DFT results

Q: What does HSE06 hybrid DFT give for ordered In0.5Al0.5P0.5Sb0.5 (0 1 0) in Cc, No. 9 (film 8.5 angstroms in thickness)?
A: The E_vac − E_VBM is 5.45 eV.

Q: What does DFT (PBEsol) give for Ba1 Ni1 O3 (11-20) in P63mc, No. 186 (film 5.6 angstroms in thickness)?
A: The E_vac − E_VBM is 4.44 eV.

Q: What does DFT (PBEsol) give for perovskite YScO3 (0 0 1) (film 10.8 angstroms in thickness)?
A: The E_vac − E_VBM is 5.62 eV.

Task: estimate the r2SCAN meta-GGA result for ordered In0.6Al0.4P (1 0 0) in C2, No. 5 (film 13.5 angstroms in thickness).
Answer: E_vac − E_VBM 4.81 eV